Crystal; Symmetry; System; Theory; Result
Ba2TiSnO6; P4/mmm, No. 123; +4.5% biaxial strain in the (001) plane; DFT (PBE); volume per atom 14.8 Å³ per atom
In2GaAs3; Cm, No. 8; -; DFT (PBE); "crystal density 5.263 g/cm³; mean NN distance 2.568 Å; unit-cell edge length a 15.86 Å; lattice parameter b 4.258 Å; lattice constant c 10.18 Å; conventional unit cell angle β 105.7 deg"